Q: What does DFT (LDA) give for Co4AgSb12 [#204]?
A: The bulk modulus is 105 GPa.

Q: What does DFT-r2SCAN give for LiHf2ZrOs2Ir3Al2Si [#44]?
A: The bulk modulus is 209 GPa.

Q: What does DFT-r2SCAN give for Hf13Mo3N16 [#160]?
A: The bulk modulus is 280 GPa.

Q: What does r2SCAN+rVV10 give for RbCuSiS3 [C2/c]?
A: The bulk modulus is 41 GPa.

Q: What does r2SCAN+rVV10 give for RbLa4Sb3S2 [#160]?
A: The bulk modulus is 46 GPa.

Q: What does DFT-r2SCAN give for BaCu2GeSe2S2 [P3121]?
A: The bulk modulus is 55 GPa.

Task: estimate the r2SCAN+rVV10 result for CsCu3Ge4Si3S12 [P-43n].
Answer: bulk modulus 42 GPa

Q: What does r2SCAN+rVV10 give for CsTi3GaBi4 [#191]?
A: The bulk modulus is 31 GPa.

Q: What does r2SCAN+rVV10 give for Be18Zr19Te18 [Pmm2]?
A: The bulk modulus is 56 GPa.

Task: estimate the r2SCAN+rVV10 result for carbon dioxide (CO2) [#166].
Answer: bulk modulus 11 GPa
Experiment gives CO2 (I, Pa-3) a bulk modulus of 6 GPa (high-pressure phase, zero-pressure value).

Task: estimate the DFT-r2SCAN result for LaPd2Ge [#62].
Answer: bulk modulus 108 GPa

Q: What does DFT-r2SCAN give for Lu2HfO4Se [#166]?
A: The bulk modulus is 160 GPa.